compound  symmetry  case  method  remark  result
Ti₃Si₄  I4/mmm, #139  cell parameters taken from W₃Si₄  WC  -  density of states within about 0.2 eV of the Fermi energy 0.886 states/eV per atom
Al₃PAsSb  C222, #21  -  PET-OMat-S (machine-learned potential)  -  volume 24.6 Å³/atom
InAlSb2  P4/mmm  -  r2SCAN  doubtful: it relaxed to a cell whose proportions differ from the given one's by over 8%  volume 25.4 Å³/atom
Ba₄LiZn  P4/mmm, #123  -  HSE03+SOC  -  volume 47.8 Å³/atom